orthorhombic carbon (C) (Immm) by AMSET without the carriers' screening of phonons (r²SCAN's bands fitted to HSE06's, with spin-orbit coupling) → mobility with 10¹⁹ electrons per cm³ at 600 K by AMSET 22 cm²/(V s)
BiInSe2 (R-3m) by r²SCAN+rVV10 → bulk modulus 40 GPa
monoclinic InGa₂Al₁₀Sb₁₁As₂ (C2) by r²SCAN → density 4.49 g/cm³, energy above competing phases 18 meV/atom, cohesive energy 3.29 eV/atom
orthorhombic CaYZn₄ (Immm) by r²SCAN → shear modulus 37 GPa, Young's modulus 91 GPa
orthorhombic Hg₂ZnTe₃ (Cmc2₁) by r²SCAN → density 7.14 g/cm³, energy above competing phases 10 meV/atom, cohesive energy 1.84 eV/atom
tetragonal MgGa₂SnAs₄ (I4̄), wavelength: 1000, thickness: 2500, diameter: 30, bias: 5, gap: HSE06, bands: semilocal by a photodiode's simulation (drift-diffusion, with HSE06's gap and AMSET on r²SCAN's bands) → photodiode bandwidth 31.12 GHz, quantum efficiency at 1000 nm 100 %, bandwidth-efficiency product 31.07 GHz, saturation current density 3828.4 A/cm²
perovskite calcium manganite (Pnma) by r²SCAN+U with independent particles and r²SCAN+U's gap, where absorption reaches 1 per μm (remark: by direct transitions alone, 0.09 eV above the indirect gap) → photon energy at which absorption reaches 1 per μm 1.65 eV
AgHgZnInSeS3 (P1) by r²SCAN → formation energy -0.56 eV/atom